compound, symmetry, theory, remark, width of the electrochemical stability window vs. Li [V]
BaLi₂Cl₄, No. 97, PBE0, the crystal is unstable, 3.75
ordered Rb₀.₅Li₀.₅Cl, No. 63, PBE0, -, 3.91